Simulation summary

At the DFT-r2SCAN level, the (010) facet of Cd2HgSSe2 (Cmc21) (slab thickness = 11.0 Å) shows a surface energy of 0.28 J m⁻². At the MACE-MPA-0 (machine-learned potential) level, the (010) facet of titanium platinum nickel germanide (Ti3Pt2NiGe3) (Imm2) (slab thickness = 12.3 Å) shows a surface energy of 1.61 J m⁻². At the MEAM (force field) level, the (100) facet of Ag-Cu compound Ag4Cu (P4/nmm) (slab thickness = 8.6 Å) shows a surface energy of 0.97 J m⁻². At the BEEF-vdW level, the (110) facet of CuGeP2 (I-42d) (slab thickness = 7.5 Å) (remark: doubtful: it includes the strain energy of another functional's geometry) shows a surface energy of 0.79 J m⁻². According to DFT-HSE06, the (110) facet of Ti-Ru-Au compound Ti2RuAu (P4/mmm) (slab thickness = 4.3 Å) (remark: doubtful: it includes the strain energy of another functional's geometry) has a surface energy of 1.78 J m⁻². At the WC level, the (0001) facet of In-Sn compound InSn3 (P63/mmc) (slab thickness = 5.5 Å) shows a surface energy of 0.39 J m⁻². According to DFT-PBEsol, the (010) facet of ordered W0.5Mo0.5Ge2 (Cmmm) (slab thickness = 8.2 Å) has a surface energy of 1.73 J m⁻². According to WC, the (100) facet of magnesium titanium oxide (MgTiO3) (P-1) (slab thickness = 10.0 Å) (remark: doubtful: it includes the strain energy of another functional's geometry) has a surface energy of 0.80 J m⁻². At the MS-PBEl level, the (110) surface of Mg3Ir2Ag (P4/mmm) (4.5 Å film) (remark: doubtful: it includes the strain energy of another functional's geometry) shows a surface energy of 1.30 J m⁻². At the DFT-HSE06 level, the (111) facet of palladium silver boride (Pd6Ag2B) (Fm-3m) (slab thickness = 4.6 Å) (remark: doubtful: it includes the strain energy of another functional's geometry) shows a surface energy of 1.15 J m⁻². At the PET-MAD-S 1.6 (machine-learned potential) level, the (110) facet of Pd-Al compound Pd5Al6 (C2/m) (slab thickness = 11.0 Å) shows a surface energy of 1.65 J m⁻². At the DFT (LDA) level, the (100) surface of TiNi2Al5 (I4/mmm) (5.9 Å film) (remark: doubtful: it includes the strain energy of another functional's geometry) shows a surface energy of 2.04 J m⁻². At the DFT-HSE06 level, the (11-20) facet of Co-Pd-Ni compound CoPdNi2 (P3m1) (slab thickness = 3.9 Å) (remark: doubtful: it includes the strain energy of another functional's geometry) shows a surface energy of 1.50 J m⁻². At the r2SCAN+D3(BJ)-ATM level, the (100) surface of La4Sn2O (I4/mmm) (12.1 Å film) shows a surface energy of 1.00 J m⁻². At the HSE03 level, the (100) surface of Pd4Au5 (I4/mmm) (8.5 Å film) (remark: doubtful: it includes the strain energy of another functional's geometry) shows a surface energy of 1.40 J m⁻². According to DFT-r2SCAN, the (001) surface of LaZrTe3 (C2/m) (9.4 Å film) has a surface energy of 0.25 J m⁻².